Within DFT (LDA), a 2D form of rhombohedral Sn2HfSiO6 (R3, no. 146) (1 layer) (remark: doubtful: it includes the strain energy of another functional's geometry) is found to have a formation energy of -2.63 eV per atom.
monoclinic Cd4HgSeTe4 (Cm, no. 8) was studied in DFT-HSE06, where its theoretical direct band gap equals 0.997 eV.
tetragonal Pt2Au (I4/mmm, no. 139) was studied in EAM (force field), where its mean atomic volume equals 16.4 Å^3/atom.
The (110) surface of TaMnFeSn (F-43m) (6.4 Å film) was studied in PBEsol+SOC, where its net magnetic moment μ equals 0.73 μB per atom.
Within DFT-PBEsol, Be substituting for Cu in PtCu3 (Pm-3m) (1 in 24) is found to have a density of electronic states g(E) within roughly 0.4 eV on either side of the Fermi level of 0.412 states/eV per atom.
Within HISS+SOC, tetragonal Cs2PoCl2Br4 (101) (I4/mmm, no. 139) (6.3 Å film) is found to have a theoretical bandgap of 2.92 eV.
hexagonal W2MoS4Se2 (P-6m2, no. 187) was studied in r²SCAN+rVV10, where its theoretical max. energy gap near EF equals 1.120 eV and its theoretical highest occupied to lowest unoccupied eigenvalue gap equals 1.120 eV.
Within DFT-HSE06, a Rb_Fr center in tetragonal FrLiMgTe2 (I-4m2, no. 119) (1 in 5) is found to have a theoretical max. energy gap near EF of 3.092 eV and a theoretical highest occupied to lowest unoccupied eigenvalue gap of 3.092 eV.